Ga7NSb6 (space group R3m, No. 160) was studied in r²SCAN+SOC, where its near-Fermi-level density of states (DOS, window half-width ≈ 0.4 eV) equals 0.110 states/eV per atom. AlB2N6Sc3 (space group Amm2, No. 38) (on the lattice of Ga3AlB2N6) was studied in rev-vdW-DF2 (remark: doubtful), where its near-Fermi-level density of states (DOS, window half-width ≈ 0.4 eV) equals 0.214 states/eV per atom. Within GGA-PBEsol, CTiW (space group Pna2_1, No. 33) is found to have a near-Fermi-level density of states (DOS, window half-width ≈ 0.4 eV) of 0.443 states/eV per atom. TiPt3Se8 (space group C2/m) (+1.2% biaxial strain in the (100) plane) was studied in rev-vdW-DF2, where its near-Fermi-level density of states (DOS, window half-width ≈ 0.4 eV) equals 0.356 states/eV per atom, its E(ε) − E(0) equals 2.579 meV atom⁻¹ and its avg. in-plane stress (+ = tension) equals 1.603 GPa. Within GGA-PBE, HfWO4 (space group Pc) (-2.25% biaxial strain in the (100) plane) is found to have a near-Fermi-level density of states (DOS, window half-width ≈ 0.4 eV) of 0.392 states/eV per atom, an E(ε) − E(0) of 12.42 meV atom⁻¹ and an avg. in-plane stress (+ = tension) of -6.745 GPa. Within LDA, IrNbO8Ru2 (space group Cmm2, No. 35) (+2% uniaxial strain along [001]) is found to have a near-Fermi-level density of states (DOS, window half-width ≈ 0.4 eV) of 0.472 states/eV per atom, an E(ε) − E(0) of 2.936 meV atom⁻¹ and a σ_uniaxial (tensile > 0) of 5.091 GPa. CNZr2 (space group P-3m1, No. 164) was studied in PW91, where its near-Fermi-level density of states (DOS, window half-width ≈ 0.4 eV) equals 0.233 states/eV per atom. C2NbSi (space group P6_3mc, No. 186) was studied in optB88-vdW, where its near-Fermi-level density of states (DOS, window half-width ≈ 0.4 eV) equals 0.379 states/eV per atom. VNbC2 (space group P4/mmm) was studied in GGA-PBEsol, where its near-Fermi-level density of states (DOS, window half-width ≈ 0.4 eV) equals 0.497 states/eV per atom and its relative energy E_rel (reference: R-3m ordering) equals 38.53 meV atom⁻¹. Ir3Ge7-type trimolybdenum heptaantimonide (at 1 GPa) was studied in WC (remark: doubtful), where its near-Fermi-level density of states (DOS, window half-width ≈ 0.4 eV) equals 0.716 states/eV per atom. Hf5CuSn3 (space group P63/mcm) (-1.2% uniaxial strain along [0001]) was studied in GGA-PBEsol, where its near-Fermi-level density of states (DOS, window half-width ≈ 0.4 eV) equals 0.694 states/eV per atom, its E(ε) − E(0) equals 2.032 meV atom⁻¹ and its σ_uniaxial (tensile > 0) equals -2.719 GPa. Within GGA-PBEsol, Te3Tl5 (space group I4/mcm, No. 140) (-2% biaxial strain in the (100) plane) is found to have a near-Fermi-level density of states (DOS, window half-width ≈ 0.4 eV) of 0.299 states/eV per atom, an E(ε) − E(0) of 4.925 meV atom⁻¹ and an avg. in-plane stress (+ = tension) of -1.318 GPa.